Computed values

According to r²SCAN+rVV10, the (1 1 0) AcSCl surface (F$\bar{4}$3m, no. 216) (12.3 Å film) has an ionization potential of 5.14 eV.
According to optB88-vdW, Sr3Au2Sn2 (C2/m) has a density of states within about 0.2 eV of the Fermi level of 0.457 states/eV per atom.
At the r²SCAN+rVV10 level, Ge substituting for Sn (site 1 of 2) in Ni8AgCu4Sn3 (Pmmm) (1 in 6) shows a density of states within about 0.4 eV of the Fermi level of 0.446 states/eV per atom.
According to PBEsol, the (1 0 1) In$_{4}$CuNi surface (P4/mmm, no. 123) (14.3 Å film) (remark: doubtful) has a density of states within about 0.2 eV of the Fermi level of 0.470 states/eV per atom.
According to r²SCAN, Ta7Ni6 (R-3m) has a lattice constant a of 4.897 Å, a lattice constant c of 26.76 Å, a density of 14.51 g/cm³, a mean distance to the nearest neighbour of 2.555 Å and a shortest distance between two atoms of 2.402 Å.
At the rev-vdW-DF2 level, a neutral H vacancy defect in TaSe$_{2}$H (R3m, no. 160) (28-atom cell) (remark: doubtful: the moment doesn't fit the electron count, so bands are partly filled on this k-mesh) shows a calculated widest gap near the Fermi level of 0.793 eV and a calculated gap between filled and empty levels of 0.000 eV.
At the PBEsol+DMFT level, Hf substituting for Cr in CrTa$_{2}$C$_{3}$ (P$\bar{3}$m1, no. 164) (1 in 8) shows a largest lasting moment of a d shell in the paramagnet of 1.734 μB and a largest instantaneous moment of a d shell of 2.456 μB.
At the r²SCAN level, a neutral Ir vacancy (8-fold site) in Hf4FeIr3 (I4/mmm) (32-atom cell) shows a density of states within about 0.4 eV of the Fermi level of 0.547 states/eV per atom, a spin polarisation near the Fermi level of 25.57 % and a largest spin moment on one atom of 1.968 μB.
At the r²SCAN+rVV10 level, the (11$\bar{2}$0) AlCoRhRu surface (P3m1, no. 156) (4.1 Å film) shows a net moment of 0.92 μB per atom.
According to r²SCAN, a neutral Ag vacancy defect (site 3 of 3) in SnAg$_{5}$Mg$_{6}$ (C2/m, no. 12) (24-atom cell) has a largest shift of a host atom of 0.077 Å.
At the SCAN+rVV10 level, B substituting for C in LiScC2O6 (R-3) (1 in 8) (remark: doubtful: it includes the strain energy of another functional's geometry) shows a substitution energy of -0.66 eV.
At the r²SCAN level, a neutral Ga vacancy (site 3 of 3) in Ga3BN2As2 (Cm) (32-atom cell) (remark: doubtful: the result may have an error that comes from the set-up or the analysis) shows a mean outward shift of the defect site's first shell of neighbours of 0.381 Å.
According to r²SCAN, PtAu2 (I4/mmm) has a density of states within about 0.4 eV of the Fermi level of 0.430 states/eV per atom.
At the HISS level, Hg substituting for Zn (site 2 of 2) in La4Zn3Si5 (P-6m2) (1 in 9) shows a density of states within about 0.4 eV of the Fermi level of 0.360 states/eV per atom.
According to HSE06, Sb substituting for Cu in L10 CuAu (P4/mmm, no. 123) (1 in 16) has a substitution energy of 0.67 eV.
According to r²SCAN, CaMgHg2As2 (P1) has a volume of 24.8 Å³ per atom.
At the r²SCAN level, the (1 0 0) PdPtCoV surface (I$\bar{4}$m2, no. 119) (3.7 Å film) (remark: doubtful) shows a net moment of 0.07 μB per atom.
According to HSE03, the (110) surface of TaNb2W3 (P4/mmm) (9.1 Å film) has a work function of 4.77 eV.
According to r²SCAN+SOC, a neutral Ti vacancy defect in AlRu$_{4}$Nb$_{2}$Ti (R$\bar{3}$m, no. 166) (32-atom cell, from the pure elements) (remark: doubtful: it includes the strain energy of another functional's geometry) has a defect formation energy of 2.49 eV.
According to vdW-DF2, Pd substituting for Cu in GaCuAuSc (F$\bar{4}$3m, no. 216) (1 in 8) has a substitution energy of -0.86 eV.
At the PBEsol level, Ge substituting for Si (next to 6 Ni, 1 Ru and 6 Si) in Ni$_{3}$RuSi$_{4}$ (R3, no. 146) (1 in 16) shows a substitution energy of 0.69 eV.
At the vdW-DF2 level, Pd$_{9}$CrTa$_{2}$ (P4/mmm, no. 123) shows a density of states within about 0.4 eV of the Fermi level of 0.560 states/eV per atom, a spin polarisation near the Fermi level of 37.37 % and a largest spin moment on one atom of 3.525 μB.
At the MS0 level, the (1 0 0) Pb$_{2}$Lu surface (I4/mmm, no. 139) (7.7 Å film) shows a density of states within about 0.2 eV of the Fermi level of 1.020 states/eV per atom.
According to N12, Al substituting for Pt in MoPtNi2 (Pnma) (1 in 8) has a density of states within about 0.4 eV of the Fermi level of 0.827 states/eV per atom.